Q: What does r2SCAN + SOC give for BaCuAsSe3 (P21/m)?
A: The valence spin splitting is 0.00 meV, the valence spin splitting coefficient α is 0.00 eV Å, the conduction spin splitting is 0.00 meV and the conduction spin splitting coefficient α is 0.00 eV Å.

Q: What does r2SCAN + SOC give for Rb2Zn2TeO6 (C2/m)?
A: The valence spin splitting is 0.00 meV, the valence spin splitting coefficient α is 0.00 eV Å, the conduction spin splitting is 0.00 meV and the conduction spin splitting coefficient α is 0.00 eV Å.

Q: What does r2SCAN + SOC give for Lu11Y5O24 (C2)?
A: The valence spin splitting is 0.00 meV, the valence spin splitting coefficient α is 0.05 eV Å and the conduction spin splitting is 0.00 meV.

Q: What does r2SCAN + SOC give for Cs2MgSe2 (Ibam)?
A: The valence spin splitting is 0.00 meV, the valence spin splitting coefficient α is 0.00 eV Å, the conduction spin splitting is 0.00 meV and the conduction spin splitting coefficient α is 0.00 eV Å.